Computed values

Within PBE, lead incorporated on the bismuth sublattice in bismuth oxyselenide [I4/mmm] (10% Pb) (remark: doubtful: the moment doesn't fit the electron count, so bands are partly filled on this k-mesh) is found to have a net spin magnetization integrated over the cell of 0.778 μ_B and a maximum local spin moment of 0.098 μ_B.

GeSn₃PO₇ [Pmm2] (far pair) was studied in PBEsol (remark: doubtful: the moment doesn't fit the electron count, so bands are partly filled on this k-mesh), where its net spin magnetization integrated over the cell equals 1.881 μ_B and its maximum local spin moment equals 0.291 μ_B.

A neutral Se vacancy in MoSSe [P-3m1] (24-atom cell) was studied in LDA, where its net spin magnetization integrated over the cell equals 0.000 μ_B and its maximum local spin moment equals 0.000 μ_B.

Lead incorporated on the aluminum sublattice (next to 4 As) in ordered AlP₀.₂₅As₀.₇₅ [Pmm2] (1 in 16) was studied in PBE+D3(BJ) (remark: doubtful: the moment doesn't fit the electron count, so bands are partly filled on this k-mesh), where its net spin magnetization integrated over the cell equals 0.850 μ_B and its maximum local spin moment equals 0.082 μ_B.

Cl substituting for O (3-fold site) in Zr3TiO8 [Fmm2] (1 in 16) was studied in r²SCAN, where its net spin magnetization integrated over the cell equals 1 μ_B and its maximum local spin moment equals 0.859 μ_B.

A neutral silicon vacancy in ordered Sn₀.₅Si₀.₅O₂ [Cmmm] (24-atom cell) was studied in PBE, where its net spin magnetization integrated over the cell equals 3.981 μ_B and its maximum local spin moment equals 0.477 μ_B.

Gallium incorporated on the tin sublattice in SnZrS₄ [P3m1] (1 in 4) was studied in PBE+D3(BJ) (remark: doubtful), where its net spin magnetization integrated over the cell equals 0.392 μ_B and its maximum local spin moment equals 0.031 μ_B.

Iodine incorporated on the selenium sublattice in pyrite-type CdSe₂ (1 in 16) was studied in PW91, where its net spin magnetization integrated over the cell equals 1 μ_B and its maximum local spin moment equals 0.262 μ_B.

A neutral Ga-on-P antisite (site 3 of 5) in Ga6P5As [P3m1] (36-atom cell) was studied in LDA (remark: doubtful: the moment doesn't fit the electron count, so bands are partly filled on this k-mesh), where its net spin magnetization integrated over the cell equals 0.865 μ_B and its maximum local spin moment equals 0.095 μ_B.

Within r²SCAN, a neutral Li interstitial in BaTiSi3O9 [P-6c2] (28-atom cell) is found to have a net spin magnetization integrated over the cell of 1 μ_B and a maximum local spin moment of 0.823 μ_B.

A neutral titanium vacancy in SnTiS₄ [P3m1] (24-atom cell) was studied in LDA (remark: doubtful: the moment doesn't fit the electron count, so bands are partly filled on this k-mesh), where its net spin magnetization integrated over the cell equals 0.874 μ_B and its maximum local spin moment equals 0.166 μ_B.

Zinc incorporated on the indium sublattice in InSc₂N₃ [P3̄m1] (under +3% of biaxial strain in the (0001) plane ({111} on the underlying cubic axes), 1 in 4) was studied in r²SCAN (remark: doubtful), where its net spin magnetization integrated over the cell equals 0.472 μ_B and its maximum local spin moment equals 0.048 μ_B.

Within r²SCAN+D3(BJ), neutral indium on the phosphorus site in Al₂InAs₂P [P3m1] (54-atom cell) (remark: doubtful) is found to have a net spin magnetization integrated over the cell of 0.500 μ_B and a maximum local spin moment of 0.035 μ_B.

Within PBEsol, a neutral sulfur vacancy in rock-salt barium sulfide (32-atom cell) (remark: doubtful: the moment doesn't fit the electron count, so bands are partly filled on this k-mesh) is found to have a net spin magnetization integrated over the cell of 0.750 μ_B and a maximum local spin moment of 0.015 μ_B.

Within PBEsol, a neutral zinc vacancy in ZnBeO₂ [P3m1] (36-atom cell) (remark: doubtful: the moment doesn't fit the electron count, so bands are partly filled on this k-mesh) is found to have a net spin magnetization integrated over the cell of 1.853 μ_B and a maximum local spin moment of 0.346 μ_B.

Within r²SCAN, Cd substituting for Al in AlN [F-43m] (1 in 27) is found to have a net spin magnetization integrated over the cell of 1 μ_B and a maximum local spin moment of 0.131 μ_B.

Within PBE, a neutral Al vacancy (site 1 of 4) in InAl4Sb5 [Cm] (30-atom cell) (remark: doubtful) is found to have a net spin magnetization integrated over the cell of 0.998 μ_B.

Within r²SCAN+rVV10, a neutral oxygen vacancy (site 2 of 3) in chromium trioxide [Ama2] (32-atom cell) is found to have a net spin magnetization integrated over the cell of 2 μ_B.

Tin incorporated on the antimony sublattice in a sheet of InSbSe₂Te (14.3% Sn) was studied in HSEsol (remark: doubtful: the k-mesh, or the interpolation on it, may be too coarse), where its net spin magnetization integrated over the cell equals 1 μ_B and its maximum local spin moment equals 0.165 μ_B.

A neutral N vacancy in willemite-II Si3N4 [I-43d] (28-atom cell) was studied in rSCAN, where its net spin magnetization integrated over the cell equals 1 μ_B and its maximum local spin moment equals 0.103 μ_B.

Bi substituting for Se (site 2 of 3) in Mo2Se3Te [P3m1] (1 in 12) was studied in r²SCAN (remark: doubtful: the moment doesn't fit the electron count, so bands are partly filled on this k-mesh), where its net spin magnetization integrated over the cell equals 0.541 μ_B and its maximum local spin moment equals 0.089 μ_B.

Fe substituting for Zn (site 1 of 3) in Zn3TeO6 [R3] (8.33% Fe) was studied in PBEsol (remark: doubtful: the moment doesn't fit the electron count, so bands are partly filled on this k-mesh), where its net spin magnetization integrated over the cell equals 4.473 μ_B and its maximum local spin moment equals 3.507 μ_B.

Iodine incorporated on the sulfur sublattice in Ga₄TeSSe₂ [P3m1] (1 in 4) was studied in r²SCANh (remark: doubtful), where its net spin magnetization integrated over the cell equals 0.500 μ_B and its maximum local spin moment equals 0.024 μ_B.

Se substituting for Cl in RbCl [Cmmm] (under -1.2% of biaxial strain in the (110) plane, 1 in 16) was studied in PBEsol+D3(BJ), where its net spin magnetization integrated over the cell equals 1 μ_B and its maximum local spin moment equals 0.809 μ_B.